First-principles data

compound  system  theory  remark  E_TS relative to neutral DB + NH3(g) [eV]
SiO2/Si(110)  Si dangling bond (backed by three Si, a centre of the Pb family) near the interface, 0.9 Å into the Si from interface 1, total charge 0, reaction: Si• + NH3 → Si-NH2 + H  r2SCAN  one path at one site in one model; the released atom ends up bonded, not free; an end point may not be fully relaxed; more than one step, with one saddle converged; not checked against measurements  0.97
a Si dangling bond (backed by two O and one Si) near the interface of SiO2 on Si0.75Ge0.25(110) strained to Si  1.4 Å into the amorphous SiO2 from interface 1, total charge 0, reaction: Si• + NH3 → Si-NH2 + H  RPBE  one path at one site in one model; the released atom ends up bonded, not free; an end point may not be fully relaxed; more than one step, with one saddle converged; not checked against measurements  1.22